DFT results

gaseous BBr3(PH3) by PBE0-D3(BJ) -> total dipole moment 5.25 D, highest occupied molecular orbital (HOMO) energy -7.57 eV, calculated HOMO/LUMO gap, ΔEH-L 6.78 eV, zero-point vibrational energy 90.0 kJ mol⁻¹, absolute entropy at 298 K (standard state) 384 J/(mol K), harmonic vibrational frequency of the most intense IR band 703 cm-1